First-principles data

crystal  case  method  remark  incorporation energy of ½Cl₂ into the O vacancy (initial charge 0, final charge +1, Fermi energy at the CBM, negative if exothermic) [eV]  incorporation energy of ½Cl₂ into the O vacancy (initial charge +2, final charge +1, Fermi energy at the CBM, negative if exothermic) [eV]
Cl on O's site in amorphous InGaZnO4 (cooled at 270 K/ps)  mean over sites  DD-PBE0  a learned potential made the glass; not checked against measurements; the sites that gave a value needn't be typical  -1.40  -2.40